Simulation summary

- HgPbS2 [P-4m2], at 1 GPa: PBEsol cell volume per atom 29.2 Å³/atom
- Mg4PdAg [P4/mmm]: r2SCAN cell volume per atom 18.6 Å³/atom